Zr3AlC2 MAX phase (space group P63/mmc), Ta substituting for Zr (3-fold site), 1 in 24 by AM05 -> N(E) within ~0.4 eV of EF 0.303 states/eV per atom